First-principles data

formula  symmetry  case  method  remark  E_vac − E_VBM [eV]
matlockite-type YOCl (100)  -  3.9 Å film  DFT (PBEsol)  -  7.3
Cu2SnCl6  -  neutral Sn vacancy in a sheet, 36-atom cell  HSE06 hybrid DFT  -  6.2
Ga2S3  -  sheet  DFT (PBEsol)  -  6.6
ordered Cd₀.₂Zn₀.₈S (100)  Imm2  7.7 Å film  r2SCAN meta-GGA  -  6.3
RhTeBr  P2₁/m  two-dimensional (2D) nanosheet, 4 layers  r²SCAN+rVV10  -  6.0
BaCaSn  -  slab model of the (001) surface, about 10 Å thick  rVV10  -  2.7
RbHoS2  R-3m  (11-20) surface, 4.0 Å film  DFT (PBEsol)  not the ground state  4.8
ZnSnBi₂ (110)  I4̄2d  4.6 Å film  DFT-LDA  -  4.8
Ga2AlPAs2  Imm2  (010) surface, 5.9 Å film  r2SCAN meta-GGA  -  5.5
SrGaAlSe₄ (101)  P4/nbm  9.6 Å film  HSE06 hybrid DFT  -  6.3
alpha-Mg₂C₃ (100)  -  15.8 Å film  TASK  -  4.7
ordered CdS₀.₂₅Se₀.₇₅ (010)  C2/m  7.9 Å film  r2SCAN meta-GGA  -  5.3